When an isolated Cu atom on unsupported graphene with a tetravacancy centred on one C site, its three neighbours also missing is calculated with HSE06+rVV10 on r²SCAN+rVV10 geometries (remark: the same calculation in r2SCAN+rVV10 missed its lab check), the depth of the deepest binding site below the free-atom energy (positive if bound) is 2.20 eV and the energy at the most stable site relative to an adatom on the pristine sheet is -1.95 eV. When the reaction cyclo[C(CH2CH3)(Si)CHCHCHCH]* → (EtCp)* + Si* on Si-terminated NiSi2(111) is calculated with optB88-vdW//rev-vdW-DF2 (remark: the same calculation in rev-vdW-DF2 missed its lab check), the forward barrier E_a,fwd, referenced to the adsorbed reactant is 0.86 eV. We ran DFT (PBEsol) on ScPtGa intermetallic in Pnma (at the r2SCAN equilibrium geometry, lattice constants ordered b < a < c) and found that its G/A (ballistic) across (001) is 0.387 ×10¹⁵ S/m², its G/A (ballistic) across (100) is 0.658 ×10¹⁵ S/m², its G/A (ballistic) across (010) is 0.545 ×10¹⁵ S/m², its G/A (ballistic) across (110) is 0.623 ×10¹⁵ S/m², its G/A (ballistic) across (101) is 0.600 ×10¹⁵ S/m² and its G/A (ballistic) across (011) is 0.518 ×10¹⁵ S/m². When wurtzite GaN with Er on 50% of the cation sites (stress-free, one quasi-random Ga24Er24N48 cell, uniform polarization reversal through the layered hexagonal structure) is calculated with r²SCAN+rVV10 (remark: not checked against measurements), the energy barrier for polarization reversal is 140.8 meV per formula unit, the end-point energy difference of the switching path (final minus initial) at fixed dopant arrangement is 6.6 meV per formula unit and the ferroelectric polarization P_s along c, half of the total reversal 2P_s is 89.1 μC cm⁻².